First-principles data

Calculations on Sr4Zr3TiO12 [Im-3m] with SevenNet-0+D3(BJ) (machine-learned potential) (remark: doubtful: the cell and its end members may not have kept one structure) yield an energy of mixing from SrTiO3 and SrZrO3 in the Pm-3m structure of 14.12 meV/atom.